Calculations on amorphous indium gallium zinc oxide (In:Ga:Zn = 1:3:2 in atomic ratio) with interstitial hydrogen (sample #5, 168 atoms) with DD-PBE0 (remark: a learned potential made the glass; the activation energy is too high, to judge by measurements; the highest saddle's energy is only estimated) yield a long-range migration barrier from the deepest site (charge +1) of 1.50 eV.

Calculations on the C-for-Si substitution in the near-interface region of the SiO$_{2}$/4H-SiC(1$\bar{1}$00) stack (1.1 Å into the 4H-SiC from interface 1, at a site bonded to 3 C + 1 O) with r²SCAN (remark: one site in one model; one charge is only metastable; includes a wider rearrangement of the stack; its rebonding leaves an atom further out short of a bond; the same calculation in HSE06 missed its lab check) yield a transition level above valence band of 4H-SiC (+2/+1) of -0.39 eV and a transition level above valence band of 4H-SiC (+2/0) of -0.39 eV.

With ωB97X-V, we obtain for the gas-phase reaction MoOF4 + cyclo[NHSiH2NHSiH2] → Mo(cyclo[NSiH2NHSiH2])(OH)F4 (second reactant: a molecular model of a silazane ring of two Si; surface modeled: silicon nitride) a H-N distance (broken bond, in the product) of 3.25 Å, a H-N Mayer bond order (broken bond, in the product) of 0.00, a Mo-N distance (new bond in the product) of 1.85 Å, a Mo-N Mayer bond order (new bond in the product) of 1.30, a H-O distance (new bond in the product) of 0.97 Å and a H-O Mayer bond order (new bond in the product) of 0.93.

With r²SCAN+rVV10, we obtain for pseudomorphic Re on Au(111) (remark: this method missed its lab check on wetting) an energy per atom to add monolayer 1 from the unstrained bulk metal (negative if it wets) of 2.16 eV, an energy per atom to add monolayer 2 from the unstrained bulk metal of -0.81 eV, an energy per atom to add monolayer 3 from the unstrained bulk metal of 0.52 eV, a change in surface energy from the first monolayer, against the bulk metal of 4.75 J/m², a binding energy per atom of the first monolayer against free atoms (positive if bound) of 5.80 eV and an energy per atom to bury the first monolayer under the substrate's top layer of -0.67 eV.

Calculations on the reaction [C11H19O2]* + MoCl5 → Cl* + [C11H19O2]MoCl4* at a full inhibitor layer of 2,2,6,6-tetramethyl-3,5-heptanedione (enol) (bound by Hthd + OH* → C11H19O2* + H2O; 1.4 per nm²), less one molecule per cell, on amorphous SiO2 with 4.1 OH per nm² (1.45 nm² cell) with optB88-vdW//r²SCAN+rVV10 (remark: not checked against measurements; from a constrained structure, not a true saddle; one patch of a glass that a learned potential made; the slab has a lower form) yield a transition-state energy (relative to the separated reactants) of 2.70 eV and an activation barrier (from the adsorbed state) of 4.05 eV.

With r²SCAN on HSE06 geometries, we obtain for an iron interstitial defect (Fe$_{i}$) in 4H-SiC (4H polytype, charge 0, spin 1, about C3v symmetry, nucleus: Si with 4 C at 1.85 to 2.05 Å and 1 Fe at 2.21 Å, 2.21 Å from the atom with the most spin, mean of 3 alike) (remark: the isotropic part lacks core polarization) an isotropic ²⁹Si hyperfine coupling a of 11.6 MHz and an axial ²⁹Si hyperfine coupling b (A∥ = a + 2b) of -1.88 MHz.

Calculations on a magnesium atom occupying an indium lattice site (Mg$_{In}$) in cubic In$_{2}$O$_{3}$ (C2 site of the In sublattice, net charge -1, 1x10^20 defects per cm^3, ignoring scattering by free electrons and holes) with r²SCAN + T-matrix and Boltzmann transport (remark: this method missed its lab check on dopants that give free carriers) yield a mean phonon-defect scattering rate from the mass change alone (0.5 THz) of 0.0095 ns⁻¹, a mean phonon-defect scattering rate from the mass change alone (1 THz) of 0.14 ns⁻¹, a mean phonon-defect scattering rate from the mass change alone (1.5 THz) of 0.67 ns⁻¹, a mean phonon-defect scattering rate from the mass change alone (2 THz) of 2.0 ns⁻¹, a mean phonon-defect scattering rate from the mass change alone (3 THz) of 9.3 ns⁻¹ and a mean phonon-defect scattering rate from the mass change alone (4 THz) of 32 ns⁻¹.

With r²SCAN+rVV10, we obtain for lanthanum-doped GaN, hexagonal BN-like polymorph with planarity enforced, 33.3% cation-site doping (ε$_{xx}$ = ε$_{yy}$ = +2% referred to the wurtzite phase's (0001) plane, one SQS realization, Ga$_{32}$La$_{16}$N$_{48}$) an effective coordination number of Ga of 3.4, a mean bond length of Ga of 1.925 Å, an effective coordination number of La of 4.0, a mean bond length of La of 2.368 Å, an effective coordination number of N of 2.5 and a mean bond length of N of 1.943 Å.

Calculations on vacancy-compensated Ca-doped Pca2₁ Hf$_{0.5}$Zr$_{0.5}$O$_{2}$, Ca on 6.25% of cation sites and vacancies on 3.12% of O sites ((001) film, equibiaxial strain -2%, one SQS realization, cell contents Hf$_{15}$Zr$_{15}$Ca$_{2}$O$_{62}$) with r²SCAN+rVV10 yield a mean Born effective charge of Ca of 2.56 e, a mean Born effective charge of Hf of 5.18 e, a mean Born effective charge of Zr of 5.28 e and a mean Born effective charge of O of -2.61 e.

Calculations on the ligand transfer F* + HI → I* + HF, which hands I to a top Zn atom (originally bonded to 4 F and 1 O) on fluorinated wurtzite ZnO (10$\bar{1}$0) surface with an F coverage of 11.9 nm⁻² (1.34 nm² surface cell) with rev-vdW-DF2//r²SCAN+rVV10 (remark: r2SCAN+rVV10 missed its lab check on barriers; the surface is metastable, as it has a lower form) yield an activation barrier (from the adsorbed state) of 0.10 eV, a transition-state energy (relative to the separated reactants) of -0.18 eV, a reverse barrier (from the adsorbed products) of 0.69 eV and an overall barrier (largest rise from any state to a later one, desorption included) of 0.10 eV.

Calculations on an yttrium atom occupying a silicon lattice site (Y$_{Si}$) in β-Si$_{3}$N$_{4}$ (charge 0, spin 1/2, about Cs symmetry, nucleus: Si with 4 N at 1.70 to 1.73 Å, 1.73 Å from the atom with the most spin) with PBEsol on HSE06 geometries yield a net spin on the atom (in its Voronoi cell) of 0.006 electrons.

Calculations on the gas-phase dissociation SiH(NsBu2)⁺ → SiH⁺ + NsBu2 with ωB97M-V//ωB97X-D3(BJ) (remark: not checked against measurements) yield a dissociation energy at 0 K of 4.12 eV.